Computed values

r²SCAN gives β-cadmium diphosphide (101) (P4_32_12) (outermost layer Cd (out of CdP), subsurface P (out of CdP) and P) a depth of empty surface states below the conduction band minimum of 0.79 eV and a tensile surface stress τ averaged over in-plane directions of 0.4 N/m.

r²SCAN gives a random substitutional alloy of SrGa0.4Al3.6O7 (C2/c) a ΔH_mix of 1.1 meV/atom, a regular-solution coefficient of the mixing energy of 0.038 eV per shared site, a crystal density of 3.40 g/cm3 and a volume in excess of the Vegard's law prediction of 0.0 %.

r²SCAN with HSE06 band edges predicts that interstitial H in InGa3O6 (P-1) (in the growth that favours it most) has a defect formation energy at mid-gap of -0.35 eV.

r²SCAN gives the (110) surface of ScNi2Al (Fm-3m) (ending in ScNi2Al over ScNi2Al) a tensile surface stress τ averaged over in-plane directions of 2.4 N/m.

r²SCAN+U gives the (001) surface of SrCo(AsO4)(OH) (P2_12_12_1) (outermost layer CoH, subsurface 3 O, from the bulk band edges) a conduction band minimum below the vacuum level of 2.27 eV.

r²SCAN predicts that EuBi2O4Br (001) (P4/mmm) (outermost layer a half layer of Br, subsurface Bi) has a tensile surface stress τ averaged over in-plane directions of 0.3 N/m.

HSE gives CsAgF3 (100) (I4/mcm) (outermost layer F, subsurface CsAgF, from the bulk band edges) an IP of 7.72 eV.

r²SCAN gives Al and Sc on each other's sites in C15 ScAl2 (Fd-3m) (charge: 0) an energy required to interchange two atoms on nearby lattice sites of 2.96 eV.

PBE0 predicts that the C(O)–C(O) complex in bixbyite indium oxide (remark: C_O–C_O(+6) may not be converged; the host may rearrange around C_O(+4); a level of C_O–C_O may be missing) has an association energy (energy released on pairing) for C(O)[2+] + C(O)[4+] → (C(O)-C(O))[6+] of -0.43 eV.

r²SCAN with HSE06 band edges predicts that a B(C) center in silicon carbide (P3m1) (site 1b at 1/3 2/3 0.35) (remark: further charges may be stable) has a ZPL (e⁻ capture at q = 0) of 1.68 eV, a lattice reorganization energy λ (e⁻ capture, initial q = 0) of 0.24 eV, an average phonon energy ⟨ħω⟩ for electron trapping at a defect of charge 0 of 90 meV, a lower-bound Huang-Rhys factor for capture of an electron by the defect with charge 0 of 2.7, a configuration-coordinate crossing-point barrier for electron capture by the 0 charge state of 2.11 eV and a photoluminescence peak energy for radiative recombination of a conduction-band electron with the defect in charge state 0 of 1.44 eV.

r²SCAN+rVV10 gives Sn3TeSe8 (R-3m) a monolayer ionization potential of 5.76 eV, a single-layer electron affinity of 5.19 eV, a layer thickness z_max − z_min from atomic coordinates of 3.22 angstrom, a monolayer strain on release from the crystal of -0.2 %, a bulk layer spacing d of 6.30 angstrom and a closest interlayer contact distance of 3.76 angstrom.

r²SCAN gives LaCrOS2 (100) (Pnma) (outermost layer S, subsurface Cr, from the bulk band edges) an IP of 5.51 eV.

r²SCAN gives Ta4MoC4 (110) (I4/m) (outermost layer a half layer of Mo, subsurface TaC) an outward displacement of the outermost Mo atoms relative to the slab centre of -0.28 angstrom.

r²SCAN gives fluorite-type cobalt disilicide (110) (Fm-3m) (outermost layer CoSi2, subsurface CoSi2) a tensile surface stress τ averaged over in-plane directions of 1.7 N/m.

r²SCAN gives the Si(Y)–Si(Y) complex in bixbyite yttrium oxide (remark: the host may rearrange around Si_Y–Si_Y(0)) a metastable (0/+) level relative to the valence band maximum of 3.61 eV and a metastable (-/0) level relative to the valence band maximum of 4.31 eV.

r²SCAN predicts that a random alloy of Zr0.75Sn0.25O2 (P21/c) has a ΔH_mix of 34.9 meV/atom, a regular-solution coefficient of the mixing energy of 0.559 eV per shared site, a crystal density of 6.08 g/cm3 and a volume in excess of the Vegard's law prediction of 0.0 %.